First-principles data

## Ta3Al5 (space group Cmmm)
DFT-r2SCAN results
DOS near EF (about ±0.2 eV): 0.440 states/eV per atom

## TiHf2CN2 (space group I4mm, no. 107)
r2SCAN+SOC results
DOS near EF (about ±0.2 eV): 0.313 states/eV per atom

## Ru7Cu (space group Fm-3m, no. 225)
HSE12+SOC results
remark: doubtful
DOS near EF (about ±0.2 eV): 0.894 states/eV per atom

## HfZr3Au2 (space group P4mm)
DFT-HSE06 results
DOS near EF (about ±0.2 eV): 0.313 states/eV per atom
Voigt–Reuss–Hill shear modulus: 57.59 GPa
Hill-averaged Young's modulus: 150.5 GPa
elastic constant C11: 203.6 GPa
elastic constant C12: 78.82 GPa
elastic constant C13: 107.6 GPa